Computed values

| compound | space group | system | theory | remark | result |
|---|---|---|---|---|---|
| TiZrS3Se | Cm | constrained to the HfZrS3Se lattice | DFT (LDA) | - | calculated minimum direct band gap 0.426 eV |
| MgGeZn2O4 | Pmm2 | - | DFT-HSE06 | - | calculated Eg 2.50 eV |
| Zr3Ga | Pm-3m | constrained to the Zr3Sn lattice | DFT-r2SCAN | - | mean nearest-neighbour (NN) spacing 3.159 Å; ⟨d⟩ from the Ga site to its 12 NNs 3.159 Å |
| Na3AlAsP | C2/m | - | DFT-PBEsol | - | Voigt–Reuss–Hill shear modulus 14.25 GPa; Young's modulus (Voigt–Reuss–Hill average) 36.01 GPa; highest Gamma-point phonon wavenumber of the calculated cell 384.1 cm^-1; alloy formation enthalpy from the Ibam parent compounds Na3AlAs2 and Na3AlP2 1.377 meV atom⁻¹; Poisson's ratio νH in the Hill approximation 0.263; longitudinal sound velocity vl (polycrystalline) 4.280 km s⁻¹ |
| TiNbSi2As2 | P4mm | - | HISS | - | minimum optical phonon frequency ω_min at the Γ point (imaginary modes negative) 116.7 cm^-1 |
| MgRuGa | I4mm | - | DFT (LDA) | - | ΔEf -0.23 eV per atom |
| VTa2 | P-3m1 | - | DFT-r2SCAN | - | mass per unit volume 13.77 g/cm3; mean nearest-neighbour (NN) spacing 2.746 Å; lattice constant a 4.509 Å; cell length c 2.827 Å; ⟨d⟩ from the Ta site to its 8 NNs 2.793 Å |
| CsAgTe | P-6m2 | - | vdW-DF3-opt2 | - | harmonic mean of the directional hole effective masses 0.243 mₑ; Voigt–Reuss–Hill shear modulus 14.44 GPa; Young's modulus (Voigt–Reuss–Hill average) 36.56 GPa; single-crystal elastic constant C11 61.11 GPa; single-crystal elastic constant C12 28.94 GPa |
| MgCdGe2P4 | I-4 | - | DFT-r2SCAN | - | harmonic mean of the directional hole effective masses 0.285 mₑ |
| SiSSe | Cc | - | DFT-r2SCAN | without LO-TO splitting | top zone-centre optical mode 516 cm^-1 |
| Ta2Se3 | P21/m | -1.2% equibiaxial strain in (100) | HSE12s+SOC | - | DOS within ~0.2 eV of EF 0.280 states/eV per atom |
| Ag3NbS2TeSe | Cm | +1% equibiaxial strain in (001) | r2SCAN+D3(BJ)-ATM | - | calculated Eg 1.47 eV |